Relaxed structures from a DFT study of interstitial Hf at the 90° Shockley partial in Si (Fd-3m)

They can include metastable forms and reference structures, such as a clean host or a free molecule. Learned potentials proposed many of the starting structures, and made any amorphous part.

The defect in the dipole's cell (HfSi576, charge +2), relaxed in r2SCAN:
577
Lattice="18.8602 -18.9094 0.0129 21.0645 18.9094 -0.0214 0 0 15.3992" pbc="T T T"
Si 19.661 -16.149 0.039
Si 21.845 -15.346 0.031
Si 15.083 -12.99 0.025
Si 21.747 -12.99 0.018
Si 17.303 -12.197 0.024
Si 23.931 -12.163 0.012
Si 10.551 -9.857 0.018
Si 17.266 -9.833 0.014
Si 23.9 -9.822 0.003
Si 19.491 -9.05 0.009
Si 19.516 -6.691 0.005
Si 8.259 -5.884 0.01
Si 15.07 -5.894 0.003
Si 28.335 -5.942 0.006
Si 28.377 -3.597 0.007
Si 34.812 -3.633 0.001
Si 8.187 -3.511 0.001
Si 15.166 -3.528 -0.001
Si 3.683 -2.761 0.03
Si 17.738 -0.405 0.002
Si 36.739 -0.413 0.01
Si 34.033 2.707 0.05
Si 7.347 2.786 0.003
Si 20.256 2.751 -0.007
Si 13.748 2.892 0.01
Si 29.327 3.438 0.017
Si 15.957 3.604 -0.003
Si 36.24 3.557 0.027
Si 29.364 5.835 0.004
Si 16.018 5.939 -0.001
Si 22.613 5.904 -0.008
Si 18.225 6.718 -0.004
Si 24.857 6.679 -0.01
Si 31.609 6.653 0.002
Si 24.891 9.046 -0.004
Si 18.245 9.066 0.002
Si 13.85 9.815 0.013
Si 20.455 9.848 -0.002
Si 27.124 9.832 -0.001
Si 13.83 12.146 0.04
Si 20.423 12.202 0.005
Si 27.102 12.206 -0.004
Si 16.019 12.942 -0.005
Si 22.632 12.991 0.001
Si 22.539 15.349 0.008
Si 18.109 16.132 0.007
Si 30.59 -2.864 0.128
Si 3.371 -0.401 0.107
Si 1.116 0.4 0.076
Si 7.634 0.424 0.078
Si 13.352 0.611 0.257
Si 31.142 -0.622 0.618
Si 11.14 0.613 1.252
Si 33.315 -0.608 1.711
Si 11.721 -3.423 1.805
Si 27.569 -0.433 1.823
Si 23.307 0.391 1.838
Si 10.584 2.863 1.757
Si 18.43 -12.988 1.945
Si 25.029 -12.964 1.921
Si 13.901 -12.249 1.943
Si 20.637 -12.198 1.939
Si 13.895 -9.857 1.931
Si 20.598 -9.843 1.931
Si 27.185 -9.829 1.897
Si 16.135 -9.06 1.939
Si 29.404 -9.111 1.913
Si 9.43 -9.035 1.941
Si 22.805 -9.046 1.928
Si 29.395 -6.794 1.912
Si 16.165 -6.684 1.938
Si 22.827 -6.696 1.921
Si 9.437 -6.632 1.931
Si 18.411 -5.907 1.931
Si 25.041 -5.917 1.91
Si 11.688 -5.821 1.869
Si 25.125 -3.565 1.906
Si 18.511 -3.543 1.93
Si 33.741 -2.895 1.941
Si 20.76 -2.751 1.914
Si 27.34 -2.794 1.925
Si 14.057 -2.7 1.904
Si 21.037 -0.399 1.897
Si 23.61 2.74 1.899
Si 4.09 2.756 1.942
Si 16.969 2.757 1.928
Si 32.732 3.395 1.946
Si 25.9 3.495 1.886
Si 6.238 3.604 1.908
Si 19.193 3.552 1.923
Si 12.717 3.726 1.915
Si 32.725 5.809 1.922
Si 19.295 5.908 1.923
Si 25.982 5.872 1.904
Si 12.739 6.032 1.923
Si 14.954 6.732 1.925
Si 21.52 6.698 1.919
Si 28.236 6.654 1.926
Si 8.346 6.759 1.857
Si 28.262 9.046 1.922
Si 14.958 9.057 1.932
Si 21.554 9.058 1.925
Si 23.779 9.844 1.922
Si 17.15 9.854 1.931
Si 17.113 12.2 1.938
Si 23.756 12.208 1.928
Si 19.307 12.987 1.931
Si 25.98 13.004 1.927
Si 19.209 15.337 1.933
Si 21.396 16.14 1.932
Si 16.335 -16.148 1.961
Si 18.536 -15.343 1.959
Si 31.59 -6.039 1.998
Si 31.579 -3.72 2.043
Si 4.837 -3.54 1.956
Si 7.06 -2.71 1.961
Si 14.533 -0.373 2.004
Si 4.495 0.411 2.022
Si 16.75 0.403 1.951
Si 37.707 0.401 1.963
Si 30.377 2.654 2
Si 21.083 18.498 1.957
Si 6.804 -0.344 2.117
Si 29.761 0.349 2.203
Si 11.238 -0.343 3.46
Si 34.218 0.341 3.745
Si 26.493 0.37 3.729
Si 9.476 3.676 3.693
Si 23.885 -9.86 3.849
Si 26.084 -9.086 3.828
Si 12.779 -9.026 3.847
Si 26.076 -6.761 3.833
Si 19.515 -6.702 3.849
Si 12.793 -6.627 3.824
Si 28.292 -6.073 3.83
Si 21.737 -5.909 3.844
Si 28.303 -3.77 3.824
Si 21.833 -3.553 3.835
Si 24.056 -2.763 3.822
Si 10.661 -2.649 3.753
Si 24.277 -0.408 3.798
Si 36.545 -0.423 3.83
Si 26.959 2.702 3.848
Si 33.994 2.704 3.841
Si 13.689 2.782 3.822
Si 20.27 2.751 3.844
Si 22.521 3.542 3.83
Si 36.217 3.54 3.847
Si 15.905 3.554 3.85
Si 22.626 5.905 3.838
Si 9.454 6 3.758
Si 31.604 6.646 3.845
Si 18.206 6.696 3.849
Si 24.872 6.684 3.831
Si 11.645 6.763 3.844
Si 11.638 9.081 3.846
Si 24.909 9.06 3.841
Si 27.148 9.86 3.848
Si 27.148 12.252 3.848
Si 19.664 -16.15 3.877
Si 21.847 -15.345 3.876
Si 15.07 -13.006 3.862
Si 21.739 -12.996 3.863
Si 17.295 -12.211 3.865
Si 23.93 -12.201 3.855
Si 10.55 -9.86 3.862
Si 17.263 -9.847 3.858
Si 19.488 -9.062 3.855
Si 15.055 -5.868 3.861
Si 8.323 -5.804 3.865
Si 34.796 -3.591 3.905
Si 15.126 -3.491 3.865
Si 8.314 -3.39 3.857
Si 3.657 -2.771 3.873
Si 17.419 -2.741 3.858
Si 3.339 -0.412 3.887
Si 17.722 -0.392 3.913
Si 1.103 0.4 3.873
Si 13.435 0.425 3.896
Si 19.993 0.399 3.859
Si 7.304 2.887 3.859
Si 29.269 3.493 3.892
Si 15.994 5.906 3.852
Si 29.341 5.871 3.877
Si 18.233 9.048 3.853
Si 13.859 9.795 3.863
Si 20.443 9.84 3.851
Si 13.844 12.112 3.884
Si 20.411 12.195 3.855
Si 16.007 12.969 3.874
Si 22.619 12.982 3.852
Si 22.52 15.338 3.853
Si 18.098 16.143 3.858
Si 30.448 -2.937 3.961
Si 7.714 0.598 4.129
Si 29.818 -0.7 4.329
Si 9.916 0.605 5.126
Si 27.666 -0.64 5.467
Si 10.452 2.849 5.627
Si 27.189 -9.843 5.749
Si 25.059 -3.623 5.749
Si 11.711 -3.434 5.738
Si 27.268 -2.925 5.721
Si 37.688 0.393 5.739
Si 12.664 3.582 5.75
Si 8.359 6.736 5.708
Si 16.333 -16.157 5.776
Si 18.537 -15.352 5.799
Si 18.421 -12.995 5.792
Si 25.025 -12.952 5.794
Si 13.943 -12.208 5.784
Si 20.63 -12.209 5.789
Si 20.586 -9.855 5.782
Si 13.914 -9.829 5.771
Si 22.793 -9.068 5.773
Si 29.396 -9.085 5.78
Si 9.43 -9.045 5.789
Si 16.152 -9.048 5.781
Si 29.383 -6.766 5.779
Si 16.178 -6.68 5.775
Si 22.804 -6.721 5.769
Si 9.435 -6.644 5.787
Si 25.013 -5.959 5.757
Si 31.599 -6.05 5.811
Si 18.423 -5.907 5.774
Si 11.682 -5.83 5.763
Si 31.576 -3.734 5.827
Si 4.822 -3.555 5.786
Si 18.527 -3.548 5.771
Si 20.776 -2.752 5.766
Si 33.676 -2.772 5.826
Si 7.03 -2.712 5.774
Si 14.018 -2.694 5.814
Si 21.059 -0.403 5.777
Si 33.348 -0.404 5.808
Si 4.328 0.404 5.831
Si 16.59 0.408 5.837
Si 23.299 0.402 5.752
Si 16.956 2.75 5.777
Si 30.567 2.714 5.761
Si 4.088 2.767 5.788
Si 23.593 2.751 5.767
Si 19.189 3.542 5.767
Si 25.865 3.531 5.761
Si 32.834 3.515 5.776
Si 6.244 3.624 5.802
Si 12.706 5.926 5.756
Si 19.294 5.902 5.77
Si 25.968 5.896 5.768
Si 32.774 5.897 5.777
Si 14.918 6.694 5.778
Si 21.522 6.69 5.765
Si 28.222 6.67 5.793
Si 14.937 9.033 5.793
Si 21.554 9.05 5.771
Si 28.258 9.055 5.783
Si 17.138 9.831 5.78
Si 23.78 9.832 5.769
Si 17.109 12.179 5.787
Si 23.752 12.197 5.771
Si 19.3 12.988 5.78
Si 25.973 12.99 5.772
Si 19.211 15.345 5.78
Si 21.403 16.142 5.782
Si 21.103 18.502 5.774
Si 6.535 -0.378 5.888
Si 14.267 -0.334 5.942
Si 31.035 0.379 5.907
Si 9.819 -0.376 7.31
Si 26.778 0.316 7.494
Si 10.41 -2.683 7.596
Si 24.447 -0.421 7.616
Si 27.01 2.675 7.643
Si 9.471 3.672 7.585
Si 9.445 5.994 7.637
Si 19.655 -16.153 7.73
Si 21.841 -15.352 7.725
Si 15.287 -15.325 7.739
Si 15.089 -12.968 7.72
Si 21.74 -12.998 7.715
Si 17.315 -12.19 7.721
Si 23.923 -12.176 7.71
Si 10.552 -9.855 7.719
Si 17.268 -9.827 7.712
Si 23.884 -9.84 7.702
Si 26.089 -9.076 7.676
Si 12.789 -9.05 7.699
Si 19.494 -9.05 7.708
Si 12.815 -6.664 7.674
Si 19.517 -6.69 7.705
Si 26.083 -6.747 7.686
Si 28.291 -6.018 7.704
Si 8.26 -5.884 7.711
Si 15.071 -5.895 7.702
Si 21.744 -5.905 7.698
Si 28.258 -3.696 7.697
Si 34.779 -3.591 7.73
Si 8.188 -3.511 7.701
Si 15.167 -3.529 7.699
Si 21.844 -3.546 7.695
Si 3.684 -2.761 7.726
Si 17.44 -2.756 7.696
Si 24.08 -2.762 7.681
Si 17.738 -0.407 7.704
Si 36.761 -0.426 7.725
Si 1.1 0.396 7.745
Si 19.977 0.4 7.682
Si 34.551 0.394 7.675
Si 20.257 2.749 7.696
Si 7.347 2.787 7.702
Si 34.127 2.832 7.716
Si 13.748 2.893 7.711
Si 29.316 3.431 7.693
Si 22.507 3.545 7.693
Si 15.956 3.605 7.699
Si 29.368 5.838 7.703
Si 16.017 5.94 7.702
Si 22.615 5.903 7.695
Si 11.649 6.736 7.676
Si 18.225 6.716 7.696
Si 24.859 6.679 7.696
Si 31.61 6.652 7.7
Si 24.892 9.046 7.699
Si 11.643 9.057 7.681
Si 18.245 9.063 7.702
Si 13.848 9.821 7.717
Si 27.127 9.828 7.71
Si 20.454 9.85 7.696
Si 13.821 12.156 7.746
Si 20.422 12.206 7.701
Si 27.104 12.204 7.702
Si 16.004 12.969 7.707
Si 22.632 12.992 7.698
Si 22.541 15.35 7.703
Si 18.098 16.119 7.714
Si 30.483 -3.125 7.783
Si 3.363 -0.401 7.79
Si 7.636 0.425 7.775
Si 13.351 0.612 7.957
Si 30.833 -0.917 8.116
Hf 32.039 1.195 8.129
Si 11.139 0.615 8.953
Si 11.72 -3.425 9.504
Si 27.626 -0.444 9.532
Si 23.32 0.386 9.542
Si 10.583 2.865 9.457
Si 18.436 -12.981 9.647
Si 25.029 -12.963 9.622
Si 20.643 -12.195 9.639
Si 13.9 -9.851 9.632
Si 20.6 -9.84 9.632
Si 27.187 -9.826 9.6
Si 16.141 -9.057 9.641
Si 29.407 -9.104 9.619
Si 9.431 -9.04 9.644
Si 22.807 -9.046 9.63
Si 29.396 -6.784 9.623
Si 16.167 -6.681 9.638
Si 22.827 -6.696 9.624
Si 9.436 -6.635 9.631
Si 18.414 -5.906 9.632
Si 25.043 -5.921 9.614
Si 11.688 -5.824 9.569
Si 25.124 -3.567 9.612
Si 18.515 -3.543 9.631
Si 20.766 -2.752 9.617
Si 27.344 -2.805 9.638
Si 14.057 -2.701 9.603
Si 33.372 -0.453 9.641
Si 21.045 -0.401 9.598
Si 23.618 2.735 9.602
Si 4.085 2.758 9.64
Si 16.968 2.755 9.628
Si 25.913 3.487 9.596
Si 6.236 3.605 9.607
Si 19.192 3.55 9.622
Si 12.716 3.728 9.616
Si 32.738 5.837 9.627
Si 19.295 5.906 9.621
Si 25.987 5.864 9.607
Si 12.737 6.035 9.624
Si 28.249 6.622 9.645
Si 14.951 6.738 9.626
Si 21.519 6.699 9.619
Si 8.347 6.762 9.558
Si 28.269 9.027 9.63
Si 14.954 9.066 9.637
Si 21.554 9.059 9.623
Si 23.779 9.845 9.622
Si 17.149 9.855 9.626
Si 17.113 12.2 9.632
Si 23.756 12.21 9.626
Si 19.308 12.987 9.628
Si 25.98 13.007 9.627
Si 19.217 15.338 9.638
Si 21.404 16.139 9.628
Si 21.11 18.498 9.641
Si 16.363 -16.143 9.687
Si 18.558 -15.336 9.66
Si 13.924 -12.244 9.652
Si 31.591 -6.011 9.708
Si 4.837 -3.537 9.654
Si 33.706 -2.79 9.656
Si 7.06 -2.708 9.659
Si 14.53 -0.374 9.703
Si 4.489 0.412 9.71
Si 16.747 0.402 9.651
Si 37.746 0.41 9.67
Si 30.345 2.672 9.719
Si 32.825 3.432 9.719
Si 31.564 -3.676 9.782
Si 6.8 -0.342 9.811
Si 29.859 0.28 9.975
Si 11.236 -0.344 11.16
Si 26.528 0.352 11.436
Si 9.474 3.679 11.393
Si 26.089 -9.077 11.532
Si 26.086 -6.751 11.539
Si 12.793 -6.629 11.524
Si 28.301 -6.053 11.543
Si 21.743 -5.905 11.547
Si 28.318 -3.747 11.547
Si 21.84 -3.551 11.539
Si 24.066 -2.765 11.532
Si 10.66 -2.65 11.452
Si 24.3 -0.414 11.497
Si 34.466 0.38 11.538
Si 13.688 2.781 11.521
Si 20.27 2.75 11.542
Si 22.521 3.541 11.528
Si 15.903 3.553 11.548
Si 15.994 5.905 11.55
Si 22.627 5.905 11.536
Si 9.454 6.003 11.46
Si 18.206 6.694 11.544
Si 24.874 6.682 11.53
Si 11.646 6.768 11.546
Si 18.235 9.045 11.546
Si 24.91 9.059 11.539
Si 20.444 9.839 11.548
Si 27.149 9.857 11.547
Si 27.148 12.251 11.545
Si 22.621 12.984 11.549
Si 19.666 -16.146 11.589
Si 21.849 -15.342 11.579
Si 15.092 -12.988 11.577
Si 21.742 -12.992 11.566
Si 17.312 -12.198 11.571
Si 23.933 -12.197 11.556
Si 10.551 -9.866 11.564
Si 23.89 -9.855 11.551
Si 17.272 -9.837 11.562
Si 19.495 -9.055 11.557
Si 12.78 -9.029 11.55
Si 19.52 -6.697 11.552
Si 15.055 -5.868 11.561
Si 8.322 -5.804 11.564
Si 34.804 -3.583 11.579
Si 15.126 -3.492 11.564
Si 8.312 -3.389 11.556
Si 3.659 -2.768 11.571
Si 17.419 -2.742 11.557
Si 3.347 -0.407 11.581
Si 17.721 -0.393 11.61
Si 36.704 -0.412 11.59
Si 1.117 0.405 11.571
Si 13.433 0.424 11.595
Si 19.991 0.399 11.555
Si 26.975 2.681 11.554
Si 34.063 2.716 11.619
Si 7.301 2.889 11.558
Si 36.263 3.565 11.575
Si 29.366 5.813 11.594
Si 31.614 6.637 11.567
Si 11.64 9.087 11.551
Si 13.856 9.816 11.567
Si 13.843 12.14 11.598
Si 20.414 12.194 11.553
Si 16.015 12.977 11.56
Si 22.524 15.34 11.554
Si 18.116 16.139 11.564
Si 30.449 -2.885 11.712
Si 29.313 3.403 11.705
Si 7.708 0.599 11.828
Si 29.932 -0.629 12.212
Si 9.911 0.604 12.824
Si 27.705 -0.621 13.191
Si 10.451 2.847 13.325
Si 11.71 -3.434 13.437
Si 27.292 -2.899 13.447
Si 23.297 0.402 13.44
Si 12.663 3.58 13.448
Si 8.361 6.743 13.409
Si 16.337 -16.148 13.524
Si 18.538 -15.346 13.513
Si 18.43 -12.99 13.5
Si 25.028 -12.948 13.495
Si 13.952 -12.195 13.495
Si 20.636 -12.203 13.493
Si 13.921 -9.822 13.475
Si 20.592 -9.849 13.485
Si 27.195 -9.834 13.452
Si 22.799 -9.06 13.475
Si 29.4 -9.072 13.484
Si 9.43 -9.046 13.489
Si 16.156 -9.042 13.483
Si 16.18 -6.677 13.476
Si 22.814 -6.714 13.473
Si 29.397 -6.75 13.489
Si 9.434 -6.645 13.485
Si 31.601 -6.006 13.53
Si 18.424 -5.904 13.475
Si 25.025 -5.946 13.463
Si 11.681 -5.831 13.462
Si 4.82 -3.552 13.486
Si 25.082 -3.611 13.46
Si 18.527 -3.546 13.47
Si 20.775 -2.75 13.465
Si 33.712 -2.791 13.5
Si 7.029 -2.711 13.474
Si 14.017 -2.695 13.513
Si 21.058 -0.401 13.469
Si 33.469 -0.427 13.47
Si 4.323 0.405 13.537
Si 16.589 0.407 13.534
Si 37.784 0.412 13.494
Si 16.955 2.749 13.474
Si 4.089 2.77 13.492
Si 23.595 2.75 13.461
Si 19.188 3.544 13.464
Si 25.87 3.525 13.461
Si 32.877 3.525 13.526
Si 6.245 3.627 13.503
Si 12.707 5.924 13.454
Si 19.293 5.903 13.468
Si 25.971 5.891 13.462
Si 32.797 5.893 13.488
Si 14.918 6.693 13.474
Si 21.521 6.69 13.462
Si 28.229 6.657 13.491
Si 14.939 9.033 13.487
Si 28.261 9.046 13.475
Si 21.553 9.05 13.469
Si 17.142 9.826 13.471
Si 23.779 9.833 13.466
Si 17.118 12.171 13.472
Si 23.751 12.198 13.47
Si 19.309 12.983 13.48
Si 25.971 12.994 13.468
Si 19.222 15.337 13.486
Si 21.411 16.143 13.483
Si 21.16 18.51 13.494
Si 31.586 -3.682 13.577
Si 6.532 -0.377 13.589
Si 14.267 -0.334 13.64
Si 30.664 2.667 13.586
Si 31.271 0.364 13.84
Si 9.817 -0.376 15.01
Si 26.746 0.332 15.186
Si 10.41 -2.683 15.296
Si 24.432 -0.413 15.309
Si 27.019 2.689 15.343
Si 9.471 3.671 15.285
Si 9.445 5.992 15.335
Si 12.787 -9.047 15.399
Si 26.107 -9.044 15.376
Si 12.815 -6.663 15.374
Si 26.122 -6.705 15.386
Si 21.743 -5.903 15.397
Si 21.843 -3.544 15.393
Si 17.438 -2.754 15.395
Si 24.076 -2.756 15.379
Si 19.975 0.401 15.377
Si 34.529 0.371 15.376
Si 22.505 3.546 15.386
Si 11.649 6.733 15.374
Si 11.645 9.054 15.378
